Simulation summary

tetragonal AgKNaPS<sub>4</sub> (#82) by r2SCAN => S 3p-band center vs. VBM (occupied states) -2.79 eV
rhombohedral rhodium titanium sulfide (RhTi<sub>3</sub>S<sub>6</sub>) (#148) by r2SCAN => interband ε<sub>2</sub> at 3 eV 9.5, interband ε<sub>2</sub> at 5 eV 8.6
tetragonal Rh-Cu-Au compound RhCu<sub>2</sub>Au (#123) by r2SCAN => CIELAB lightness 84, CIE 1976 a* coordinate -1, CIELAB b* 4, C* (CIELAB color) 4
AuSnIrSe3 (Cmcm) by r2SCAN => Au 5d partial density of states at the Fermi level per eV per Au atom 0.23, Sn 5s partial density of states at the Fermi level per eV per Sn atom 0.11, Sn 5p partial density of states at the Fermi level per eV per Sn atom 0.29, Ir 5d partial density of states at the Fermi level per eV per Ir atom 0.54, Se 4p partial density of states at the Fermi level per eV per Se atom 0.39
monoclinic Mg-Ag-Ga compound Mg<sub>2</sub>Ag<sub>2</sub>Ga<sub>3</sub> (#12) by r2SCAN => C<sub>abs</sub>/V of a small sphere in water (400–700 nm) 9.6 μm²/μm³, C<sub>abs</sub>/V of a small sphere in water (700–1350 nm) 3.3 μm²/μm³
rhombohedral lanthanum silver telluride (LaAg<sub>8</sub>Te<sub>6</sub>) (#148) by r2SCAN+rVV10 => shear modulus 12.8 GPa, Young's modulus E 33.9 GPa, transverse contraction ratio 0.33, crystallographic density D<sub>x</sub> 7.47 g/cm^3, modulus of hydrostatic compression 33.1 GPa, universal anisotropy index A^U 0.32
rhombohedral Ag-Zn-Al compound AgZnAl<sub>2</sub> (#166) by r2SCAN => minimum Zn–Al interatomic distance 2.70 Å, minimum Ag–Al interatomic distance 2.77 Å
rhombohedral rubidium scandium vanadium fluoride (Rb<sub>2</sub>ScV<sub>3</sub>F<sub>12</sub>) (#166) by r2SCAN+U => μ_0M_s 0.32 T, spin polarization of the density of states at the Fermi level 100 %
monoclinic La-Co-Cu-Ag compound La<sub>2</sub>CoCuAg (#11) by r2SCAN => largest sphere-integrated spin magnetisation 1.52 μB
tetragonal La-Pt-Cu-Sn compound LaPtCuSn<sub>2</sub> (#129) by r2SCAN => CIELAB lightness 75, CIE 1976 a* coordinate 1, CIELAB b* 4, C* (CIELAB color) 4
rhombohedral Hf-Ta-Fe compound Hf<sub>3</sub>TaFe<sub>8</sub> (#160) by r2SCAN => EFG V<sub>zz</sub> (Ta) -1.42 ×10²¹ V/m², quadrupole asymmetry parameter for tantalum 0.00, magnitude of the Ta quadrupole coupling constant 108 MHz, highest pure quadrupole resonance frequency of tantalum 23.2 MHz
C16H12N3O4Re (P-1) by r2SCAN+rVV10 => EFG V<sub>zz</sub> (Re) -10.9 ×10²¹ V/m², quadrupole asymmetry parameter for rhenium 0.59, magnitude of the Re quadrupole coupling constant 513 MHz, highest pure quadrupole resonance frequency of rhenium 145 MHz
HfZrIr (Pnma) by r2SCAN => formation enthalpy -0.81 eV/atom
monoclinic NO<sub>3</sub>Sc<sub>3</sub> (#11) by r2SCAN => EFG V<sub>zz</sub> (N) 1.47 ×10²¹ V/m², quadrupole asymmetry parameter for nitrogen 0.45, magnitude of the N quadrupole coupling constant 0.728 MHz, highest pure quadrupole resonance frequency of nitrogen 0.628 MHz
tetragonal lanthanum magnesium rhodium silicide (La<sub>2</sub>MgRh<sub>3</sub>Si<sub>4</sub>) (#115) by r2SCAN => DOS at E<sub>F</sub> 0.58 per eV per atom
monoclinic Mn-Fe-Zn compound MnFe<sub>2</sub>Zn<sub>6</sub> (#12) by r2SCAN => calculated band-gap energy 0.00 eV
tetragonal Sc-Mn-Ni compound Sc<sub>3</sub>MnNi<sub>2</sub> (#123) by r2SCAN => fractional change in magnetic moment per fractional change in volume 0.89, modulus of hydrostatic compression 87.9 GPa
monoclinic AcSbTe<sub>4</sub>Tl<sub>2</sub> (#10), Mössbauer hyperfine parameters of 121Sb by r2SCAN+rVV10 => Sb Mössbauer shift δ (w.r.t. InSb) -6.83 mm/s, Sb quadrupole interaction eQV_zz 1.48 mm/s, EFG V<sub>zz</sub> (Sb) -3.38 ×10²¹ V/m², quadrupole asymmetry parameter for antimony 0.70
tetragonal Mg-Au compound Mg<sub>3</sub>Au<sub>13</sub> (#99) by r2SCAN => CIELAB lightness 86, CIE 1976 a* coordinate 8, CIELAB b* 15, C* (CIELAB color) 17
orthorhombic Ba-Ca compound BaCa<sub>3</sub> (#47) by r2SCAN => avg. Bader vol. (Ba) 45.0 Å³, avg. Bader vol. (Ca) 49.4 Å³
orthorhombic cobalt niobium telluride (CoNbTe<sub>5</sub>) (#63) by r2SCAN+rVV10 => Te 5p electron count per atom (filled states) 4.1, centre of gravity of the occupied Te 5p states with respect to the Fermi energy -2.99 eV
orthorhombic silver rhenium bromide (Ag<sub>3</sub>ReBr<sub>8</sub>) (#21) by r2SCAN+rVV10 => EFG V<sub>zz</sub> (Re) 1.47 ×10²¹ V/m², quadrupole asymmetry parameter for rhenium 0.81, magnitude of the Re quadrupole coupling constant 69.0 MHz, highest pure quadrupole resonance frequency of rhenium 18.8 MHz
monoclinic C<sub>3</sub>H<sub>4</sub>CdIN<sub>3</sub>S (#14) by r2SCAN+rVV10 shifted to the HSE06 gap => index of refraction for b-polarized light (589 nm) 1.84, n(589 nm) at 47° from the a axis 1.85, index of refraction at 589 nm for light polarized 19° from the c-axis 1.99
tetragonal magnesium zinc manganese oxide (Mg<sub>6</sub>ZnMnO<sub>8</sub>) (#123) by r2SCAN+U => electron density-of-states effective mass 0.36 m_0, N<sub>c</sub> at 300 K 5.5e+18 cm^-3, energy of the next same-spin conduction band above the lowest conduction band 2.12 eV, effective mass of holes 2.5 m_0, hole DOS effective mass 6.6 m_0, valence-band effective DOS at 300 K 4.3e+20 cm^-3
Li3Ho2YTe6 (C2/m) by r2SCAN+rVV10 => V/N 28.1 Å3/atom
orthorhombic GeHgMnS<sub>3</sub> (#63) by r2SCAN => DOS at E<sub>F</sub> with SOC 0.17 per eV per atom
Y2Co2Te (P63/mmc) by r2SCAN => wavelength of the reflectance dip 400 nm, reflectivity at the dip 40 %
rhombohedral Zr-Nb-Co compound Zr<sub>3</sub>NbCo<sub>8</sub> (#160) by r2SCAN => ħω_p 2.48 eV, RMS Fermi velocity 2.02 ×10⁵ m/s, λ × ρ<sub>0</sub> 17.9 ×10⁻¹⁶ Ω m², minimum plasma energy ħω_p 2.22 eV, max. plasma freq. 2.60 eV, electrical resistivity times electron mean free path (ρ·λ) for transport along the best axis 16.0 ×10⁻¹⁶ Ω m²
dellaite (Ca<sub>6</sub>H<sub>2</sub>O<sub>13</sub>Si<sub>3</sub>) by r2SCAN => bulk modulus K 93 GPa
Zr4CN (Imma) by r2SCAN => μ_0M_s 0.050 T, spin polarization of the density of states at the Fermi level 34 %
orthorhombic Sr-Al compound Sr<sub>3</sub>Al<sub>8</sub> (#71) by r2SCAN => formation enthalpy -0.26 eV/atom
monoclinic C<sub>8</sub>H<sub>8</sub>O<sub>6</sub>Zn (#15) by r2SCAN+rVV10 => formation enthalpy -0.68 eV/atom